crystal	space group	theory	DOS near EF (about ±0.2 eV) [states/eV per atom]
La5SnTe4	I4/m	r²SCAN+SOC	0.559